Computed values

compound  space group  theory  result
RbCrP2O7  P2_1/c  r2SCAN+U  Cr quadrupolar coupling constant CQ (absolute value) 1.44 MHz; highest Cr NQR frequency 0.757 MHz
Na2CuZnF8  Cmmm  r2SCAN meta-GGA  Cu quadrupolar coupling constant CQ (absolute value) 5.24 MHz; highest Cu NQR frequency 2.96 MHz; electric field gradient Vzz at Zn 2.03 ×10²¹ V/m²; ηQ(Zn) 0.93; Zn quadrupolar coupling constant CQ (absolute value) 5.98 MHz; highest Zn NQR frequency 1.60 MHz